Computed values

| compound | symmetry | system | functional | remark | result |
|---|---|---|---|---|---|
| Rb2PtCl6 (rubidium hexachloroplatinate(IV)) | Fm-3m | V_Rb center, at the defect's most favorable μ limit | r2SCAN+rVV10 with HSE06 band edges | further charges may be stable | defect formation energy at the valence band maximum (q = 0) 2.81 eV; defect formation energy at the valence band maximum (q = -1) 3.79 eV |
| InSiTe3 | P-31m | As on Te's site, in the growth that favours it most | r2SCAN+rVV10 with HSE06 band edges | - | defect formation energy at the valence band maximum (q = 0) 1.25 eV; defect formation energy at the valence band maximum (q = -1) 1.27 eV |
| C16H14CuIN2S3 | P-1 | V_H center, 2i site, fractional coordinates 0.18, 0.92, 0.2, in equilibrium with the competing phases the host would decompose into | r2SCAN+rVV10 with HSE06 band edges | further charges may be stable | defect formation energy at the valence band maximum (q = 0) 2.36 eV; defect formation energy at the valence band maximum (q = -1) 4.12 eV |
| Ca2SnO4 (calcium orthostannate) | Imma | O_i center, at the defect's most favorable μ limit | r2SCAN with HSE06 band edges | further charges may be stable | defect formation energy at the valence band maximum (q = 0) 1.40 eV; defect formation energy at the valence band maximum (q = -1) 4.68 eV; defect formation energy at the valence band maximum (q = -2) 6.95 eV |
| moganite (SiO2) | C2/c | interstitial Si, in the growth that favours it most | r2SCAN with HSE06 band edges | further charges may be stable | defect formation energy at the valence band maximum (q = +4) -5.25 eV; defect formation energy at the valence band maximum (q = +3) -3.75 eV; defect formation energy at the valence band maximum (q = +2) -2.44 eV; defect formation energy at the valence band maximum (q = +1) 1.74 eV; defect formation energy at the valence band maximum (q = 0) 5.71 eV; defect formation energy at the valence band maximum (q = -1) 11.10 eV |
| Ca2Ge7O16 | P-4b2 | Ge vacancy, site 2d at 0 0.5 0.5, in the growth that favours it most | r2SCAN with HSE06 band edges | further charges may be stable | defect formation energy at the valence band maximum (q = +2) 1.73 eV; defect formation energy at the valence band maximum (q = +1) 2.71 eV; defect formation energy at the valence band maximum (q = 0) 4.30 eV; defect formation energy at the valence band maximum (q = -1) 8.04 eV; defect formation energy at the valence band maximum (q = -2) 10.42 eV; defect formation energy at the valence band maximum (q = -4) 18.19 eV |
| ScAgSrTe3 | Pnma | V_Sc center, at the defect's most favorable μ limit | r2SCAN+rVV10 with HSE06 band edges | further charges may be stable | defect formation energy at the valence band maximum (q = +1) 2.08 eV; defect formation energy at the valence band maximum (q = -1) 2.23 eV; defect formation energy at the valence band maximum (q = -2) 2.29 eV; defect formation energy at the valence band maximum (q = -3) 2.67 eV |
| FeSe2 | Pa-3 | S on Se's site, in the growth that favours it most | r2SCAN with HSE06 band edges | - | defect formation energy at the valence band maximum (q = +1) -1.06 eV; defect formation energy at the valence band maximum (q = 0) 0.14 eV |
| CdCsP3O9 | Pnma | Li_Cd center, at the defect's most favorable μ limit | r2SCAN with HSE06 band edges | further charges may be stable | defect formation energy at the valence band maximum (q = 0) 1.23 eV; defect formation energy at the valence band maximum (q = -1) 3.18 eV |
| diamond-cubic Ge | Fd-3m | interstitial Mg, in the growth that favours it most | r2SCAN with HSE06 band edges | further charges may be stable | defect formation energy at the valence band maximum (q = +2) 1.74 eV; defect formation energy at the valence band maximum (q = +1) 2.50 eV; defect formation energy at the valence band maximum (q = 0) 3.26 eV |
| rhombohedral tricalcium silicate | R3m | P_Si center, 3a site at x = 0, y = 0, z = 0.22, growth conditions giving the lowest defect formation energy | r2SCAN with HSE06 band edges | further charges may be stable; The perfect crystal gains by a distortion that a defect or a carrier set off in another calculation, so it is probably unstable at 0 K, and these numbers are for the undistorted form | defect formation energy at the valence band maximum (q = +1) -2.92 eV; defect formation energy at the valence band maximum (q = -1) 6.50 eV |
| BaCa2(CO3)2F2 | Cmcm | F vacancy, in the growth that favours it most | r2SCAN with HSE06 band edges | further charges may be stable | defect formation energy at the valence band maximum (q = +1) -2.90 eV; defect formation energy at the valence band maximum (q = 0) 2.34 eV; defect formation energy at the valence band maximum (q = -1) 8.90 eV |